SiO$_2$(101) (α-cristobalite) with a surface hydroxyl density of 4.9 nm⁻² in the form of single silanols, etch step H(g) → H (on its neighbour O), with none of the surface's bonds parted, though O-Si is stretched to 2.3 Å (the first reaction of H• near the Si-O back bond of (*O)2(*S)SiF; S in place of one of the site's O neighbours), 1.63 nm² supercell
functional: rev-vdW-DF2//r²SCAN+rVV10
remark: r2SCAN+rVV10 missed its lab check on barriers; another bond may react more easily; semilocal DFT tends to lower or remove radicals' barriers
activation barrier (from the adsorbed state): 1.20 eV
transition-state energy (relative to the separated reactants): 1.12 eV
reverse barrier: 0.60 eV
overall barrier (largest rise from any state to a later one): 1.20 eV